Calculated properties

Formula, Case, Functional, Remark, W 4f7/2 core-electron binding energy (CEBE) from E_F on a scale anchored to one measured line [eV], Binding energy offset of the tungsten 4f7/2 photoemission peak from the substrate's own peak [eV]
pristine W(110), "surface W atom (bonded to 2 H and 10 W, and to C of the adsorbate; level with the adsorbate-free surface's top heavy atom) beside reacted Hf(NMe2)4 (split into C8H23HfN4 (on W) and H (on W)), adsorbed at an areal density of 0.88/nm²", PBEsol ΔSCF on r²SCAN+rVV10 geometries, "its lab check passed, but had no case like this; other products may be lower", 31.31, -0.08